Calculations on neutral H_{i} in O2 Pu2 S1 [P-3m1] (relative to the pure elements, supercell of 30 atoms) with GGA-PBEsol yield a formation energy of 0.05 eV.
Calculations on neutral As_{i} in As4 In5 N1 [I-4] (relative to the pure elements, supercell of 30 atoms) with r²SCAN yield a formation energy of 3.01 eV.
Calculations on a neutral Pt vacancy (9-fold site) in CaPt3P [Pm] (30-atom cell, from the pure elements) with HSE (remark: doubtful: it includes the strain energy of another functional's geometry) yield a formation energy of 1.33 eV.
With PET-OMAD-S (machine-learned potential), we obtain for neutral Ca_{i} in Ca9 In4 N1 [P-1] (relative to the pure elements, supercell of 28 atoms) a formation energy of 1.18 eV.
Calculations on neutral Va_{S} in In2 S1 Te2 [Cm] (relative to the pure elements, supercell of 35 atoms) with LDA (remark: doubtful: it includes the strain energy of another functional's geometry) yield a formation energy of 1.43 eV.
Calculations on neutral Ag_{Mg} in Ag1 K1 Mg1 Se2 [Cmme] (relative to the pure elements, supercell of 30 atoms) with HSE (remark: doubtful: it includes the strain energy of another functional's geometry) yield a formation energy of 3.31 eV.
Calculations on neutral Al_{Mn} (6-fold site) in Al2 B2 Mn3 [Cmmm] (relative to the pure elements, supercell of 35 atoms) with GGA-PBEsol yield a formation energy of 2.23 eV.
With r²SCAN, we obtain for neutral B_{i} in Ge1 Te2 Y3 [P-3m1] (relative to the pure elements, supercell of 24 atoms) a formation energy of 2.81 eV.
Calculations on neutral Va_{Zr} in Cr3 Si1 Zr2 [P63/mmc] (relative to the pure elements, supercell of 36 atoms) with optB86b-vdW (remark: doubtful: it includes the strain energy of another functional's geometry) yield a formation energy of 3.78 eV.
With TM, we obtain for neutral Va_{Si} (next to 3 Ge and 1 Sn) in Ge2 Si1 Sn2 [P1] (relative to the pure elements, supercell of 30 atoms) (remark: doubtful: it includes the strain energy of another functional's geometry) a formation energy of 0.64 eV.
Calculations on neutral Ni_{Fe} in Fe1 Ni2 Rh1 [P4/mmm] (relative to the pure elements, supercell of 32 atoms) with GGA-PBEsol yield a formation energy of 0.50 eV.
With r²SCAN, we obtain for a neutral Au vacancy (4-fold site) in LaAu2Ge2 [P4/nmm] (30-atom cell, from the pure elements) a formation energy of 1.01 eV.
With GGA-PBEsol, we obtain for neutral Tl_{i} in Bi1 Cl6 Li2 Tl1 [R-3] (relative to the pure elements, supercell of 30 atoms) a formation energy of 1.00 eV.
Calculations on neutral Va_{Sb} (site 4 of 4) in Sb4 Se1 Te2 [C2/m] (relative to the pure elements, supercell of 42 atoms) with LDA (remark: doubtful: it includes the strain energy of another functional's geometry) yield a formation energy of 1.80 eV.
With r²SCAN, we obtain for neutral Va_{Cu} (site 2 of 2) in Au1 Cu6 In1 [P-6m2] (relative to the pure elements, supercell of 24 atoms) a formation energy of 0.69 eV.
With HSE, we obtain for neutral Va_{Si} in Ca2 Ir1 Si1 [R3m] (relative to the pure elements, supercell of 28 atoms) (remark: doubtful: it includes the strain energy of another functional's geometry) a formation energy of 2.22 eV.
Calculations on neutral Va_{Zr} (next to 12 Zr) in Mg1 Zr3 [P4/mmm] (Mg-rich case, periodic cell with 36 atoms) with r²SCAN yield a formation energy of 2.91 eV.
With GGA-PBEsol, we obtain for a neutral He interstitial in NiB [Cmcm] (24-atom cell, B-rich) a formation energy of 5.94 eV.
Calculations on neutral Va_{S} in Cd3 S2 Se1 [Immm] (relative to the pure elements, supercell of 30 atoms) with r2SCAN+D3(BJ) (remark: doubtful: it includes the strain energy of another functional's geometry) yield a formation energy of 3.00 eV.
With r²SCAN, we obtain for neutral Va_{Ge} (site 8 of 8) in Ge2 Sn1 [Pmm2] (Sn-rich case, periodic cell with 24 atoms) a formation energy of 1.71 eV.
Calculations on neutral Sc_{La} in Cu4 La1 Sc1 [P6/mmm] (relative to the pure elements, supercell of 24 atoms) with HSE (remark: doubtful: it includes the strain energy of another functional's geometry) yield a formation energy of 0.49 eV.
With SG4, we obtain for neutral La_{Ca} in Ca1 La1 Se2 [I41/amd] (relative to the pure elements, supercell of 32 atoms) (remark: doubtful: it includes the strain energy of another functional's geometry) a formation energy of -0.28 eV.
Calculations on neutral Va_{Cs} in Cs1 O2 Tl1 [R-3m] (relative to the pure elements, supercell of 28 atoms) with GGA-PBEsol yield a formation energy of 2.64 eV.
With PET-OMAD-S (machine-learned potential), we obtain for neutral Se_{W} (site 2 of 2) in Nb1 S6 Se2 W3 [P-6m2] (relative to the pure elements, supercell of 36 atoms) (remark: doubtful: it includes the strain energy of another functional's geometry) a formation energy of 5.14 eV.
With PET-MAD-S 1.6 (machine-learned potential), we obtain for neutral Li_{i} in Ca2 Ge1 Se4 Sn1 [P2/m] (relative to the pure elements, supercell of 32 atoms) a formation energy of -0.71 eV.
Calculations on a neutral Sc-on-In antisite in Sc3Ru2In3 [P31m] (24-atom cell, from the pure elements) with GGA-PBEsol yield a formation energy of -0.07 eV.
Calculations on a neutral Cu interstitial in MgZn2Se3 [I-4m2] (30-atom cell, from the pure elements) with MS0 (remark: doubtful: it includes the strain energy of another functional's geometry) yield a formation energy of 2.73 eV.
Calculations on a neutral O vacancy in Fr4IrO4 [C2/m] (36-atom cell, from the pure elements) with HSE (remark: not the ground state) yield a formation energy of 3.33 eV.
Calculations on neutral Va_{Mg} (next to 3 Se and 1 Te) in Cd2 Mg1 Se1 Te2 [P3m1] (relative to the pure elements, supercell of 36 atoms) with SCAN+rVV10 (remark: doubtful: it includes the strain energy of another functional's geometry) yield a formation energy of 4.64 eV.
Calculations on neutral Te_{Hg} in Hg2 In1 Rb1 Te4 [I222] (relative to the pure elements, supercell of 32 atoms) with r²SCAN (remark: doubtful: it includes the strain energy of another functional's geometry) yield a formation energy of 1.17 eV.
With MACE-MPA-0 (machine-learned potential), we obtain for neutral Va_{N} (next to 3 Ga and 1 Y) in Al1 Ga6 N8 Y1 [P-42m] (relative to the pure elements, supercell of 32 atoms) a formation energy of 2.23 eV.
With GGA-PBEsol, we obtain for neutral Va_{Ca} (site 1 of 3) in Ca3 Y1 [P4/nmm] (Ca-rich case, periodic cell with 32 atoms) a formation energy of 1.19 eV.